Computed values

DFT (r2SCAN) gives a (110) slab of VNi in P4/mmm, #123 (7.0 Å slab) a ⟨dNN⟩ of 2.448 Å, a slab thickness d between the centres of the outermost atoms of 5.265 Å and a minimum interatomic distance of 2.423 Å.
hybrid DFT (HSE06) predicts that a (010) slab of MgHgZnS3 in Imm2, #44 (8.0 Å slab) has a ⟨dNN⟩ of 2.370 Å, a slab thickness d between the centres of the outermost atoms of 6.362 Å and a minimum interatomic distance of 2.288 Å.
DFT (PBEsol) predicts that a (101) film of LaRu2Sb2 (thickness ≈ 8 Å, indices referred to the ordered cell, As substituted for the outermost Sb) has a ⟨dNN⟩ of 2.508 Å, a thickness between the outermost atoms of 6.796 Å and a nearest-neighbour separation between a substitutional atom and the host film of 2.420 Å.
DFT (r2SCAN) gives the (010) surface of Ti2CoNiSi2 in Pmc21 (13.8 Å film) a ⟨dNN⟩ of 2.359 Å, a slab thickness d between the centres of the outermost atoms of 12.43 Å and a minimum interatomic distance of 2.227 Å.
DFT (r2SCAN) predicts that a (100) slab of Mg5In2Ga in I4/mmm, #139 (4.5 Å slab) has a ⟨dNN⟩ of 2.925 Å, a slab thickness d between the centres of the outermost atoms of 3.089 Å and a minimum interatomic distance of 2.774 Å.
hybrid DFT (HSE06) gives a (110) slab of BaAg2SiSe2Te2 in Fmm2, #42 (7.3 Å slab) a ⟨dNN⟩ of 2.572 Å, a slab thickness d between the centres of the outermost atoms of 7.050 Å and a minimum interatomic distance of 2.266 Å.
DFT (r2SCAN) predicts that a (10-10) slab of MgS in P63mc, #186 (10.4 Å slab) has a ⟨dNN⟩ of 2.362 Å, a slab thickness d between the centres of the outermost atoms of 10.10 Å and a minimum interatomic distance of 2.257 Å.
DFT (PBEsol) predicts that a (100) film of TiCo2Al (thickness ≈ 9 Å, indices referred to the ordered cell, Ga substituted for the outermost Al) has a ⟨dNN⟩ of 2.393 Å, a thickness between the outermost atoms of 8.075 Å and a nearest-neighbour separation between a substitutional atom and the host film of 2.534 Å.
DFT (r2SCAN) predicts that the (100) surface of ScSnTe in P4/nmm (10.1 Å film) has a ⟨dNN⟩ of 2.906 Å, a slab thickness d between the centres of the outermost atoms of 8.490 Å and a minimum interatomic distance of 2.819 Å.
DFT (r2SCAN) gives a (100) slab of LaRu2GeSi in I4mm, #107 (6.3 Å slab) a ⟨dNN⟩ of 2.525 Å, a slab thickness d between the centres of the outermost atoms of 4.341 Å and a minimum interatomic distance of 2.295 Å.
hybrid DFT (HSE06) predicts that the (11-20) surface of Al5P2Sb3 in R3m (6.2 Å film) has a ⟨dNN⟩ of 2.468 Å, a slab thickness d between the centres of the outermost atoms of 4.944 Å and a minimum interatomic distance of 2.318 Å.
DFT (PBEsol) predicts that the (11-20) surface of RbDyO2 in R-3m (6.9 Å film) has a ⟨dNN⟩ of 2.319 Å, a slab thickness d between the centres of the outermost atoms of 5.867 Å and a minimum interatomic distance of 2.103 Å.
DFT (r2SCAN) gives a (110) slab of Zr2AuB2 in Cmmm, #65 (12.2 Å slab) a ⟨dNN⟩ of 2.228 Å, a slab thickness d between the centres of the outermost atoms of 11.28 Å and a minimum interatomic distance of 1.675 Å.
DFT (r2SCAN) predicts that a (010) slab of Ir6Zn5Ge in Cmmm, #65 (19.1 Å slab) has a ⟨dNN⟩ of 2.562 Å, a slab thickness d between the centres of the outermost atoms of 17.43 Å and a minimum interatomic distance of 2.494 Å.
DFT (r2SCAN) gives a (101) slab of Mn3Ni2 in P4/mmm, #123 (10.8 Å slab) a ⟨dNN⟩ of 2.505 Å, a slab thickness d between the centres of the outermost atoms of 10.65 Å and a minimum interatomic distance of 2.389 Å.
DFT (r2SCAN) gives a (100) slab of HfMn2P2 in I4/mmm, #139 (3.8 Å slab) a ⟨dNN⟩ of 2.439 Å, a slab thickness d between the centres of the outermost atoms of 3.094 Å and a minimum interatomic distance of 2.385 Å.